Computed values

When an O atom (neighbours Ga at 1.87 Å (which has 4 O), Zn at 2.12 Å (5 O), In at 2.19 Å (5 O), In at 2.33 Å (5 O); 2.49 Å from the defect) at interstitial H (charge -1; as H on metal; nearest metals In at 1.9 Å, In at 2.0 Å, Ga at 2.7 Å, Ga at 2.8 Å and Zn at 3.0 Å) in amorphous InGaZnO4 (cooled at 3 K/ps) is calculated with LAK on r²SCAN geometries (remark: such values missed their lab check; a learned potential made the glass; usually not the lowest form at this charge; the sign means little, as η is near 1), the quadrupole coupling C_Q of ¹⁷O is -3.03 MHz and the field-gradient asymmetry η is 0.99.